## clean β-Si3N4(0001) slab, Si atom (in F3Si; bonded to 3 F, and to N of the surface) of reacted SiF4 (split into F3Si (on N and Si) and F (on Si)), coverage 0.67 × 10¹⁴ cm⁻²
HSE06 ΔSCF on r²SCAN+rVV10 geometries results
remark: not checked against measurements; the surface is metastable, as it has a lower form; other products may be lower
Si 2p3/2 BE shift from Si with 4 bonded F neighbors in SiF4 vapor: -1.52 eV

## hydroxyl-covered m-HfO2(-111) with terminal OH at 2.3/nm², bridging OH at 2.3/nm² and H2O at 2.3/nm², Si atom (in Cl3Si; bonded to 3 Cl, and to 2 O of the surface) of reacted SiCl4 (split into Cl3Si (on Hf and O) and Cl (with no bond to the surface)), coverage 0.76 × 10¹⁴ cm⁻²
PBEsol ΔSCF on r²SCAN+rVV10 geometries results
remark: not checked against measurements; other products may be lower
Si 2p3/2 BE shift from Si with 4 bonded Cl neighbors in SiCl4 vapor: -2.78 eV